Simulation summary

Q: What does r²SCAN give for AlPbBaSbO6 [No. 216]?
A: The formation enthalpy is -2.27 eV atom⁻¹.

Task: estimate the HSE result for GaB2N3 [No. 36].
Answer: formation enthalpy -0.76 eV atom⁻¹

Task: estimate the r²SCAN result for Hf9Si8N16 [P-62m].
Answer: formation enthalpy -1.41 eV atom⁻¹

Q: What does r²SCAN give for Nb2AgSe4 [No. 8]?
A: The formation enthalpy is -0.84 eV atom⁻¹.